Within r²SCAN with semicore states, an O atom (bonded to 2 In and 2 Zn at 1.97 to 2.16 Å) in amorphous phase of InGaZnO₄ (270 K/ps quench) (defect-free quenched configuration #4) (remark: such values missed their lab check; a learned potential made the glass) is found to have a nuclear quadrupole coupling constant C_Q of ¹⁷O of -1.88 MHz.
An O atom (bonded to 4 Zn; 3.74 Å from the defect) at an O vacancy holding two H (charge +2; as one H on metal and a hydroxyl; the missing O was bonded to 4 Zn; nearest metals Zn at 2.1 Å, Zn at 2.2 Å, Zn at 2.3 Å, Zn at 2.8 Å and Zn at 3.7 Å) in amorphous gallium zinc oxide with an atomic Ga:Zn ratio of 1:5 was studied in HSE06 on r²SCAN geometries (remark: such values missed their lab check; a learned potential made the glass), where its nuclear quadrupole coupling constant C_Q of ¹⁷O equals -3.39 MHz.
An O atom (bonded to 2 In and 2 Zn; 3.53 Å from the defect) at an O vacancy holding one H (charge -1; as H on metal; the missing O was bonded to 1 In, 1 Ga and 2 Zn; nearest metals Zn at 2.0 Å, Ga at 2.0 Å, In at 2.1 Å, Zn at 2.3 Å and Zn at 3.4 Å) in amorphous In-Ga-Zn oxide (In:Ga:Zn = 1:1:2) was studied in r2SCAN (remark: such values missed their lab check; a learned potential made the glass; it may ionize in a larger cell; metals trap two of the electrons, and in HSE06 such forms are almost never as stable as charge +1), where its nuclear quadrupole coupling constant C_Q of ¹⁷O equals 3.75 MHz and its electric field gradient asymmetry parameter equals 0.08.
An O atom (bonded to 1 In, 1 Ga and 1 Zn; to 1 In, 1 Ga and 2 Zn without the defect; 3.50 Å from the defect) at interstitial H (charge -1; as a hydroxyl; nearest metals Zn at 2.5 Å, Ga at 2.9 Å, In at 2.9 Å, Ga at 2.9 Å and In at 3.0 Å) in amorphous In-Ga-Zn oxide (In:Ga:Zn = 3:1:2) was studied in HSE06 on r²SCAN geometries (remark: such values missed their lab check; a learned potential made the glass; it may ionize in a larger cell; metals trap two of the electrons, and in HSE06 such forms are almost never as stable as charge +1), where its nuclear quadrupole coupling constant C_Q of ¹⁷O equals -3.23 MHz.
An O atom (bonded to 3 In and 1 Zn; 2.50 Å from the defect) at an O vacancy holding one H (charge +1; as H on metal; the missing O was bonded to 2 In, 1 Ga and 1 Zn; nearest metals Ga at 1.8 Å, In at 2.1 Å, Zn at 2.5 Å, In at 2.5 Å and In at 3.6 Å) in amorphous phase of In-Ga-Zn-O with 2:3:1 cation stoichiometry was studied in HSE06 on r²SCAN geometries (remark: such values missed their lab check; a learned potential made the glass), where its nuclear quadrupole coupling constant C_Q of ¹⁷O equals 3.14 MHz.
An O atom (bonded to 2 In and 1 Ga at 1.86 to 2.15 Å) in amorphous indium gallium oxide with an atomic In:Ga ratio of 3:1 (defect-free quenched configuration #4) was studied in r2SCAN (remark: such values missed their lab check; a learned potential made the glass), where its nuclear quadrupole coupling constant C_Q of ¹⁷O equals 5.16 MHz and its electric field gradient asymmetry parameter equals 0.27.
Within LAK on r²SCAN geometries, an O atom (bonded to 3 Ga; 3.02 Å from the defect) at an O vacancy holding one H (charge +1; as H on metal; the missing O was bonded to 1 In and 2 Ga; nearest metals Ga at 1.9 Å, Ga at 2.0 Å, In at 2.3 Å, In at 3.3 Å and Ga at 3.5 Å) in amorphous In-Ga oxide (In:Ga = 1:2) (remark: such values missed their lab check; a learned potential made the glass) is found to have a nuclear quadrupole coupling constant C_Q of ¹⁷O of 5.96 MHz.
An O atom (bonded to 1 Ga and 2 Zn at 1.79 to 2.01 Å) in amorphous phase of In-Ga-Zn-O with 1:3:2 cation stoichiometry (defect-free quenched configuration #1) was studied in r²SCAN with semicore states (remark: such values missed their lab check; a learned potential made the glass), where its nuclear quadrupole coupling constant C_Q of ¹⁷O equals 3.49 MHz.